Calculations on the first saddle point on the reaction path for Ge–S bond rupture by HF in water-solvated GeH$_2$(OH)-SGeH$_3$ (cluster model for GeS$_2$) (3 further explicit waters, etchant at 1 mol/L, associative path; at this point: Ge-F forms and 2 H transfers) with ωB97M-V/SMD//B3LYP-D4 yield a Wiberg bond order (WBO) of the germanium–sulfur bond to the leaving group of 0.77, a central Ge atomic charge (IAO) of 0.95 e, an IAO atomic charge on the departing S atom of -0.58 e and a WBI(Ge–F, forming) of 0.25.
With ωB97M-V/SMD//B3LYP-D4, we obtain for the fourth transition state in the aqueous oxidation of the Ge-S bond of GeH2(OH)-SGeH3 (a cluster model of GeS2) by H2O2 (3 further explicit waters, etchant at 1 mol/L, multistep oxidation; at this point: Ge-S breaks and H transfer) a Wiberg bond order (WBO) of the germanium–sulfur bond to the leaving group of 0.17, a central Ge atomic charge (IAO) of 1.11 e and an IAO atomic charge on the departing S atom of 0.15 e.
Calculations on the second transition state in the aqueous cleavage of the Ge-S bond of Ge(OH)3-SGeH3 (a cluster model of sulfur-passivated germanium) by HF (3 further explicit waters, etchant at 1 mol/L, associative path; at this point: Ge-S breaks and 2 H transfers) with ωB97M-V/SMD//B3LYP-D4 yield a Wiberg bond order (WBO) of the germanium–sulfur bond to the leaving group of 0.51, a central Ge atomic charge (IAO) of 1.64 e and an IAO atomic charge on the departing S atom of -0.38 e.
Calculations on the second transition state in the aqueous cleavage of the Ge-S bond of Ge(OH)3-SGeH3 (a cluster model of sulfur-passivated germanium) by H2O2 (keeping its O-O bond) (3 further explicit waters, etchant at 1 mol/L, associative path; at this point: H transfer) with ωB97M-V/SMD//B3LYP-D4 yield a Wiberg bond order (WBO) of the germanium–sulfur bond to the leaving group of 0.56, a central Ge atomic charge (IAO) of 1.59 e and an IAO atomic charge on the departing S atom of -0.30 e.
Calculations on the second transition state in the aqueous cleavage of the Ge-S bond of Ge(OH)3-SGeH3 (a cluster model of sulfur-passivated germanium) by acid hydrolysis with H3O⁺ (3 further explicit waters, etchant at 1 mol/L, associative path; at this point: Ge-S breaks and H transfer) with ωB97M-V/SMD//B3LYP-D4 yield a Wiberg bond order (WBO) of the germanium–sulfur bond to the leaving group of 0.32, a central Ge atomic charge (IAO) of 1.69 e and an IAO atomic charge on the departing S atom of -0.22 e.
Calculations on the intermediate in the aqueous cleavage of the Ge-S bond of Ge(OH)3-SGeH3 (a cluster model of sulfur-passivated germanium) by HF (3 further explicit waters, etchant at 1 mol/L, associative path; at this point: adduct) with ωB97M-V/SMD//B3LYP-D4 yield a Wiberg bond order (WBO) of the germanium–sulfur bond to the leaving group of 0.93, a central Ge atomic charge (IAO) of 1.53 e, an IAO atomic charge on the departing S atom of -0.48 e and a Wiberg index of the Ge–F bond just formed of 0.48.
With ωB97M-V/SMD//B3LYP-D4, we obtain for the second transition state in the aqueous cleavage of the Ge-S bond of Ge(OH)3-SGeH3 (a cluster model of sulfur-passivated germanium) by OH⁻ (3 further explicit waters, etchant at 1 mol/L, associative path; at this point: Ge-S breaks) a Wiberg bond order (WBO) of the germanium–sulfur bond to the leaving group of 0.29, a central Ge atomic charge (IAO) of 1.66 e and an IAO atomic charge on the departing S atom of -0.76 e.
Calculations on the first intermediate in the aqueous oxidation of the Ge-S bond of GeH2(OH)-SGeH3 (a cluster model of GeS2) by Br2 (3 further explicit waters, etchant at 1 mol/L, multistep oxidation; at this point: with the bond whole) with ωB97M-V/SMD//B3LYP-D4 yield a Wiberg bond order (WBO) of the germanium–sulfur bond to the leaving group of 0.81, a central Ge atomic charge (IAO) of 0.94 e and an IAO atomic charge on the departing S atom of -0.27 e.
With ωB97M-V/SMD//B3LYP-D4, we obtain for the first transition state in the aqueous cleavage of the Ge-S bond of Ge(OH)3-SGeH3 (a cluster model of sulfur-passivated germanium) by HCl (3 further explicit waters, etchant at 1 mol/L, its parts already together, associative path; at this point: Ge-Cl forms and H transfer) a Wiberg bond order (WBO) of the germanium–sulfur bond to the leaving group of 0.57, a central Ge atomic charge (IAO) of 1.47 e, an IAO atomic charge on the departing S atom of -0.26 e and a WBI(Ge–Cl, forming) of 0.60.